DFT results

Task: estimate the r²SCAN result for Al-site-doped AlN (P63mc, [C]/([C]+[Al]) = 6.25%, N_C = 3.0×10²¹ cm⁻³) (neutral dopant array, unrelaxed cell (undoped r2SCAN lattice), site symmetry m, SOC off) (remark: not checked against measurements).
Answer: atom-projected weight of C at the conduction band edge EC 5.8 % and minority-minus-majority spin splitting of the conduction band minimum (CBM) 0.118 eV